Calculated properties

NiCo6Ge (P-6m2), -1.5% biaxial strain in the (0001) plane; DFT-r2SCAN; calculated band gap 0.00 eV
monoclinic AgZn2GaS4 (C2, #5); r²SCAN-L (remark: doubtful: it includes the strain energy of another functional's geometry); ΔE vs. I-42m order 13.01 meV/atom
tetragonal Pb2LiCuS2F2 (P-4m2, #115); rSCAN; calculated Eg (direct) 1.434 eV
trigonal Ga3Al5N7P (P3m1, #156); DFT-r2SCAN; lattice parameter along the a axis 3.208 Å; c-axis lattice parameter 21.09 Å; density 4.179 g/cm^3; mean nearest-neighbour distance 1.928 Å
trigonal MgZn2Se2Te (P3m1, #156); DFT-PBEsol; harmonic mean of the directional hole effective masses 0.307 m_e
WAlSe4 (C2/m); DFT-PBEsol; ΔHf -0.45 eV atom⁻¹
orthorhombic La2NiLiSn4 (Amm2, #38); MVS; density of states N(E) averaged over approximately EF ± 0.2 eV 0.324 states/eV per atom
Ir3Al3Si (R-3m); PET-OMat-S (machine-learned potential) (remark: without LO-TO splitting); highest phonon wavenumber at q = 0 (without LO–TO splitting) 385 cm-1
trigonal Zr3TiAs4 (P3m1, #156), under 5 GPa; OFR2; density of states N(E) averaged over approximately EF ± 0.2 eV 0.349 states/eV per atom
tetragonal ScVCu4Ga2 (P4/mmm, #123); MACE-MPA-0 (machine-learned potential) (remark: not the ground state); ΔHf -0.07 eV atom⁻¹
monoclinic SnMnO4 (P21/c, #14); DFT-r2SCAN; calculated band gap 1.39 eV
tetragonal MnAl (manganese aluminum) (P4/mmm, #123), uniaxial strain ε = +1.5% along [110]; WC; net magnetic moment μ 1.11 μB per atom
Zn2P2O7 (P21/c); SCAN (remark: doubtful: it includes the strain energy of another functional's geometry); ΔHf -2.25 eV atom⁻¹ [experimental value: Zn2P2O7 (C2/c): formation enthalpy -600 kcal/mol, or -2.365 eV/atom (single crystal, 298.15 K)]
tetragonal BaLaTi2N5 (P4/mmm, #123); DFT-PBEsol; atomic volume 13.9 Å³/atom
ZnHfO3 (R3c); DFT-PBEsol (remark: without LO-TO splitting); highest phonon wavenumber at q = 0 (without LO–TO splitting) 757 cm-1
trigonal SnZn5Se5Te (P3m1, #156); PET-MAD-S 1.6 (machine-learned potential); atomic volume 25.9 Å³/atom
Ni2GeSi (Pmc21); MACE-MPA-0 (machine-learned potential); atomic volume 12.9 Å³/atom
Sc2ZnSb4 (P-4m2); DFT-r2SCAN; atomic volume 24.4 Å³/atom
Cs2HgPo2 (C2/m); AM05 (remark: doubtful: it includes the strain energy of another functional's geometry); ΔHf -0.71 eV atom⁻¹
tetragonal CsTlVF2Br4 (I-4m2, #119); DFT-PBEsol (remark: doubtful); harmonic mean of the directional hole effective masses 3.902 m_e
orthorhombic Mg2SnO4 (magnesium orthostannate) (Cmc21, #36); DFT (LDA); atomic volume 10.5 Å³/atom
hexagonal BaSrO2 (P-6m2, #187), uniaxially strained by +2% along [11-20], zero transverse strain; HSE06@PBE; calculated Eg (direct) 4.458 eV
monoclinic C5FeO5 (C2/c, #15), -1% isotropic strain within the (001) plane; GW (G0W0 from r²SCAN); calculated band gap 6.34 eV
trigonal ZrSnSe2Te2 (P-3m1, #164), +3% equibiaxial strain in (0001), other strain components zero; v2-sregTM; density of states N(E) averaged over approximately EF ± 0.2 eV 0.212 states/eV per atom
tetragonal Ag2Bi2ZrO4Se2 (I4/mmm, #139), +1.5% isotropic strain within the (001) plane; DFT-PBEsol; harmonic mean of the directional hole effective masses 0.584 m_e; median of the optical transition energies 3.879 eV; E_strained − E_unstrained 5.493 meV/atom; average in-plane stress (tensile positive) 3.718 GPa
tetragonal Zr2PtNi3In2 (P-4m2, #115); DFT-HSE06; calculated band gap 0.00 eV
trigonal CuGeF6 (P3, #143); DFT-PBEsol; ΔHf -2.01 eV atom⁻¹
HfSiO4 (Cmmm); mBJ; average electron effective mass 0.61 m_e
Ba3SrCo2O9 (P-3m1), on the lattice of Ba3SrIr2O9; DFT-PBEsol; calculated band gap 0.00 eV
HgZnSe2 (P-4m2), Pm order with 67% unlike pairs; MS0 (remark: doubtful: it includes the strain energy of another functional's geometry); ΔE vs. R3m order -13.46 meV/atom
TiCl2 (Fmm2); HSE06+D3; calculated band gap 1.30 eV
NiTiO3 (R-3); rigid-ion Morse (force field); total energy with respect to the R32 configuration with 88% unlike-atom pairs 68.22 meV/atom